DFT-r2SCAN run on GaSb [F-43m], Ca on Ga's site at the intrinsic stacking fault on (111), charge -1 finished: net atomic charge of Ca from Bader analysis, site nearest the fault plane = 1.39 e, nearest-neighbour distance of Ca at the site closest to the fault plane = 2.945 Å, Q_Bader(Ca), far from the fault = 1.38 e, distance between Ca and its closest neighboring atom, far from the fault = 2.935 Å
r2SCAN+rVV10 run on Ca adatom on free-standing O-doped 1H-MoS2 monolayer (one upper-face S replaced by O), where the adatom comes to rest after approaching the upper face finished: q_Bader(Ca) = 1.58 e, nearest-neighbor Ca–O distance = 2.08 Å, nearest-neighbor Ca–S distance = 2.71 Å, nearest-neighbor Ca–Mo distance = 3.32 Å
r2SCAN+rVV10 run on one Ca atom on free-standing monolayer h-BN with a 21.8° tilt boundary of pentagons and heptagons, with B-B bonds, where it lands from below finished: q_Bader(Ca) = 0.85 e, atomic moment of calcium by Hirshfeld analysis = 0.51 μB, M_tot = 0 μB, nearest-neighbor Ca–B distance = 2.50 Å
DFT-r2SCAN run on a-C:H (36% H) containing one added Ca atom, q = +1, mean over supercells (remark: the glass is a bond-switching model; charge or spin leaves the guest in some cells) finished: Ca Bader charge, initial configuration of migration = 1.46 e, total magnetic moment in the initial state of migration = 1 μB, nearest-neighbor distance of Ca in the initial state of migration = 2.19 Å, deformation energy of the glass, initial site of the hop = -0.38 eV
DFT-r2SCAN run on fluorite CaF2, O_F-V_F associate, charge 0, atom: Ca with 1 O at 2.21 Å and 6 F at 2.31 to 2.42 Å, 2.2 Å from the defect finished: ground-state partial charge on calcium from Bader analysis = 1.64 e, change in Ca Bader charge relative to the perfect crystal = -0.05 e
DFT-r2SCAN run on added Ca atom in a-SiCN:H (H content 39 at.%), in the +1 charge state, mean over the most stable site of each cell (remark: the glass is a bond-switching model; charge or spin leaves the guest in some cells) finished: q_Bader(Ca) = 1.45 e, M_tot = 1 μB
r2SCAN+rVV10 run on Ca adatom on suspended graphene with a double vacancy in which 4 of the edge carbons are substituted by O, at its adsorption site finished: q_Bader(Ca) = 1.57 e, atomic moment of calcium by Hirshfeld analysis = 0.00 μB, M_tot = 0 μB, nearest-neighbor Ca–O distance = 2.14 Å, nearest-neighbor Ca–C distance = 2.35 Å